Calculated properties

MgZnO2 (Pmc21) with Cl on 6.25% of the O sites (2.6×10²¹ cm⁻³), ordered alloy, periodic array of neutral dopants, site beside 2 Mg and 2 Zn, at the undoped r2SCAN lattice, site symmetry m, no spin-orbit coupling
functional: r²SCAN
remark: not checked against measurements; another form is close in energy, and other methods may prefer it
Fermi energy measured from the bottom of the conduction band in the dopant-free host with as many added electrons and a uniform neutralizing background: 1.576 eV

Ir atom inserted into amorphous MgSiO3, Fermi level at the middle of the band gap
functional: r²SCAN+rVV10 on r²SCAN geometries
remark: not checked against measurements; a learned potential made the glass
charge state with the lowest formation energy: 0.00 e

gaseous In(O)H, name: hydridooxoindium
functional: binary-encounter-Bethe (BEB) theory on Hartree-Fock orbitals with an ωB97M-V threshold
remark: this method missed its lab check
peak electron-impact total ionization cross section (TICS): 6.77 Å²

exit-channel complex of the gas-phase WOF4 + Ga(CH3)3 → WO(CH3)F3 + Ga(CH3)2F ligand exchange, singlet state
functional: r²SCAN-D4//ωB97X-D3(BJ) (ωB97X-V for some structures)
remark: not checked against measurements
H(298 K) − ΣH(free reactants, 298 K): -88.5 kJ mol⁻¹